According to PBEsol, SrGeNb2O8 (#12) ((001) in-plane biaxial strain of -3%, no out-of-plane cell relaxation) has an energy relative to the unstrained cell of 12.64 meV/atom and a mean in-plane stress, positive in tension of -4.597 GPa.

According to r2SCAN+rVV10, copper cadmium tin telluride (Cu2CdSnTe4) (#121) (ε_[100] = +1.5%, uniaxial) has an energy relative to the unstrained cell of 0.739 meV/atom and a uniaxial stress, positive in tension of 0.538 GPa.

According to LDA, BaMg2Cu2 (I4/mmm) (-1.5% uniaxial strain along [001]) (remark: doubtful) has an energy relative to the unstrained cell of 0.642 meV/atom.

According to r2SCAN+D3(BJ), cubic CaF2 (+2% (110) biaxial strain) has an energy relative to the unstrained cell of 4.999 meV/atom and a mean in-plane stress, positive in tension of 2.937 GPa.

According to BLYP, SrBiAsO6 (P312) (+2.4% biaxial strain in the (0001) plane, other dimensions held) has an energy relative to the unstrained cell of 13.22 meV/atom and a mean in-plane stress, positive in tension of 5.698 GPa.

At the OFR2 level, Ga2PN (#123) (+2.4% (001) biaxial strain) (remark: doubtful) shows an energy relative to the unstrained cell of 11.06 meV/atom.

According to rVV10, zirconium molybdenum oxide (ZrMo2O8) (#12) (shear strain of +1.12% between the [100] and [010] directions) has an energy relative to the unstrained cell of 0.237 meV/atom and a shear stress of 0.447 GPa.

At the SOGGA11 level, BeSrSbH (#156) (+3% strain along [0001], no Poisson relaxation) shows an energy relative to the unstrained cell of 3.673 meV/atom and a uniaxial stress, positive in tension of 1.997 GPa.

At the r²SCAN level, HgZnSeTe (#156) (+1.5% (001) biaxial strain) shows an energy relative to the unstrained cell of 3.369 meV/atom and a mean in-plane stress, positive in tension of 1.232 GPa.

According to PET-OMat-S (machine-learned potential), alpha-PtTi (+4.5% strain along [001], no Poisson relaxation) has an energy relative to the unstrained cell of 26.39 meV/atom and a uniaxial stress, positive in tension of 11.38 GPa.

At the HSE06 level, MoHfSi2C4 (#156) (+2% (0001) biaxial strain) shows an energy relative to the unstrained cell of 12.40 meV/atom and a mean in-plane stress, positive in tension of 7.863 GPa.

According to PBEsol, indium aluminum phosphide (InAl2P3) (#156) (+0.5% (0001) biaxial strain) has an energy relative to the unstrained cell of 0.535 meV/atom and a mean in-plane stress, positive in tension of 0.826 GPa.

According to non-SCC DFTB (tight binding), Si5C3 (R3m) (+2% uniaxial strain along [0001], other dimensions held) (remark: doubtful: it relaxed to a cell whose proportions differ from the given one's by over 8%) has an energy relative to the unstrained cell of 7.001 meV/atom and a uniaxial stress, positive in tension of 7.329 GPa.

According to r²SCAN, Sr4SbTe2Cl (I4/mmm) (-2.4% biaxial strain in the (100) plane) has an energy relative to the unstrained cell of 11.21 meV/atom and a mean in-plane stress, positive in tension of -2.205 GPa.

At the LDA level, Ba4SeTe3 (#47) ((001) in-plane biaxial strain of -2.4%, no out-of-plane cell relaxation) shows an energy relative to the unstrained cell of 14.00 meV/atom and a mean in-plane stress, positive in tension of -2.354 GPa.

According to r²SCAN, geikielite (TiMgO3) (ε_[1-100] = -3.6%, uniaxial) has an energy relative to the unstrained cell of 11.66 meV/atom and a uniaxial stress, positive in tension of -10.17 GPa.

According to optPBE-vdW, Sc2Cu2STe3 (#5) (+1% (100) biaxial strain) has an energy relative to the unstrained cell of 1.107 meV/atom and a mean in-plane stress, positive in tension of 0.797 GPa.

According to EDIP (force field), open-framework Si (Si24) (-1% (010) biaxial strain) has an energy relative to the unstrained cell of 1.619 meV/atom and a mean in-plane stress, positive in tension of -1.183 GPa.

According to r²SCAN, Ca4PCl5 (#12) (+2% strain along [100], no Poisson relaxation) has an energy relative to the unstrained cell of 2.251 meV/atom and a uniaxial stress, positive in tension of 1.260 GPa.

At the AM05 level, cadmium zinc telluride (Cd2ZnTe3) (#156) (+0.5% (0001) biaxial strain) shows an energy relative to the unstrained cell of 0.339 meV/atom and a mean in-plane stress, positive in tension of 0.373 GPa.

At the PBEsol level, sinoite (Si2N2O) (shear strain of +3.38% between the [001] and [100] directions) shows an energy relative to the unstrained cell of 2.454 meV/atom and a shear stress of 1.943 GPa.

According to PBEsol, indium aluminum nitride (InAl3N4) (#156) (ε_[0001] = +2%, uniaxial) has an energy relative to the unstrained cell of 4.333 meV/atom and a uniaxial stress, positive in tension of 6.150 GPa.

At the HSE06 level, In2Ga3NAs4 (R3m) (+3% biaxial strain in the (0001) plane) shows an energy relative to the unstrained cell of 19.86 meV/atom and a mean in-plane stress, positive in tension of 4.444 GPa.

According to r²SCAN, Ti3Si4C7 (R3m) (+2% biaxial strain in the (10-10) plane, other dimensions held) has an energy relative to the unstrained cell of 13.55 meV/atom and a mean in-plane stress, positive in tension of 9.059 GPa.

According to r²SCAN, Al2InP2Sb (#8) (ε_[100] = -1.2%, uniaxial) has an energy relative to the unstrained cell of 1.369 meV/atom and a uniaxial stress, positive in tension of -1.471 GPa.

At the PBEsol level, magnesium zinc oxide (Mg5ZnO6) (#155) (-0.5% (0001) biaxial strain) shows an energy relative to the unstrained cell of 0.527 meV/atom and a mean in-plane stress, positive in tension of -1.324 GPa.

At the r2SCAN+D3(BJ) level, GeS2 (#137) (shear strain of +3.6% between the [100] and [001] directions) shows an energy relative to the unstrained cell of 1.074 meV/atom and a shear stress of 0.458 GPa.

At the PET-OMat-S (machine-learned potential) level, lithium iridium bismuth oxide (LiIrBi2O6) (#146) (-3.6% (11-20) biaxial strain) shows an energy relative to the unstrained cell of 11.27 meV/atom and a mean in-plane stress, positive in tension of -3.978 GPa.

According to EAM (force field), the Mo-W compound MoW3 (#71) (+1% (010) biaxial strain) has an energy relative to the unstrained cell of 5.097 meV/atom and a mean in-plane stress, positive in tension of 5.035 GPa.

At the r²SCAN level, lithium cadmium iodide (Li2CdI4) (#111) (+1.2% (001) biaxial strain) shows an energy relative to the unstrained cell of 0.328 meV/atom and a mean in-plane stress, positive in tension of 0.113 GPa.

At the r²SCAN level, A-La2O3 (shear strain of +3.6% between the [1-100] and [0001] directions) shows an energy relative to the unstrained cell of 4.316 meV/atom and a shear stress of 2.346 GPa.

At the rev-vdW-DF2 level, SiP (#166) ((0001) in-plane biaxial strain of +2%, no out-of-plane cell relaxation) shows an energy relative to the unstrained cell of 9.763 meV/atom and a mean in-plane stress, positive in tension of 3.702 GPa.